Calculated properties

r²SCAN+SOC run on AgAu₃Br₃I (Cm) finished: E_f = -0.21 eV/atom
PBEsol+D3(BJ) run on TlRbSe (thallium rubidium selenide) (F-43m) finished: effective mass of electrons = 0.54 m_0
r²SCAN+D3(BJ) run on Ba₂CaSrTaNbO₉ (P3m1) finished: relative permittivity εr (electronic contribution, averaged over directions) = 4.093, long-wavelength refractive index n∞ averaged over polarisation directions = 2.023, optical birefringence (extraordinary minus ordinary) = -0.067
HSE12+SOC run on Ca₃MgN (calcium magnesium nitride) (Pm-3m) finished: calculated VBM–CBM gap = 0.00 eV
HSE06 hybrid DFT run on In₂Se₅ (indium selenide) (I4/m) finished: calculated VBM–CBM gap = 2.02 eV
GGA-PBEsol run on Sr₂FeO₂F₂ (I4/mmm), -1.2% [110] uniaxial strain finished: lowest optical phonon frequency at Γ (imaginary shown as negative) = 119.6 cm-1
rev-vdW-DF2 run on SnCd3SSe3 (R3m) finished: V/N = 24.0 A^3/atom
vdW-DF-cx run on Ag₃Cu₂ intermetallic (C2/m) finished: E_f = 0.11 eV/atom
mBEEF run on Zr₂TiNbN₄ (zirconium titanium niobium nitride) (I4/mmm) finished: electronic density of states near the Fermi level (within about 0.2 eV) = 0.428 states/eV per atom
PBEsol+DMFT run on Rh3NiGa2 (P-3m1) finished: largest persistent d-electron local moment in the paramagnet = 0.570 μB, highest instantaneous on-site magnetic moment of the d electrons = 1.190 μB, ratio of the quasiparticle effective mass to the band mass = 1.819
r2SCAN meta-GGA run on TiIrPtAu (Pmmm) finished: E_f = -0.58 eV/atom
PET-OMat-S (machine-learned potential) run on ZrRhPtIn (I-4m2) finished: V/N = 17.6 A^3/atom
r²SCAN50 run on Cd₈S₆SeTe (R3m), +2% [0001] uniaxial strain finished: calculated direct band gap = 2.686 eV, total energy per atom referenced to zero strain = 2.482 meV atom⁻¹, uniaxial stress σ (positive in tension) = 1.527 GPa
GGA-PBEsol run on La₂ScInN₄ (lanthanum scandium indium nitride) (P4/mmm), at the lattice parameters of Y₂ScInN₄ finished: electronic density of states near the Fermi level (within about 0.2 eV) = 0.272 states/eV per atom
HSE06 hybrid DFT run on OsRuFe₂P₈ (osmium ruthenium iron phosphide) (C2/m), uniaxial ε_[001] = +2%, ε⊥ = 0 finished: calculated VBM–CBM gap = 1.31 eV
GGA-PBEsol run on Sc₂NbPt₆Ni₃ intermetallic (C2/m) finished: bulk modulus B0 = 226 GPa
GGA-PBEsol run on NaNdSe2 (R-3m) finished: lattice parameter a = 4.215 Å, cell parameter along the c axis = 20.48 Å, volumetric mass density = 5.141 g cm⁻³, average nearest-neighbor distance ⟨dNN⟩ = 2.941 Å; vs expt.: a = 4.25, c = 20.82 Å (NaFeO2 type)
GFN1-xTB (tight binding) run on Ga₂AlP₂As (P-3m1) finished: V/N = 18.3 A^3/atom
GGA-PBEsol run on W2MoGeC4 (P3m1), +1% biaxial strain in the (11-20) plane finished: calculated VBM–CBM gap = 0.00 eV
PET-OMat-S (machine-learned potential) run on ScNbCo₄ intermetallic (F-43m), biaxial ε∥ = -1%, (110) plane (remark: without LO-TO splitting) finished: highest phonon wavenumber at q = 0 (without LO–TO splitting) = 343 cm-1
GGA-PBEsol run on MgCd₃S₂Se₂ (R3m), biaxial ε∥ = -1%, (0001) plane finished: V/N = 20.2 A^3/atom
GGA-PBEsol run on TaGe (Fdd2) finished: electronic density of states near the Fermi level (within about 0.4 eV) = 0.803 states/eV per atom
DFT-LDA run on Ca₂Cu₄SeS₃ (Cm) finished: E_f = -1.03 eV/atom
GGA-PBEsol run on SrYSi4 (I-4m2) finished: V/N = 20.5 A^3/atom